DFT results

[HSE] CaGdON (P4/mmm, tetragonal): calculated least direct gap = 0.81 eV
[HSE] KMnNpO6 (P312): calculated least direct gap = 2.94 eV, calculated band gap with spin-orbit coupling = 2.63 eV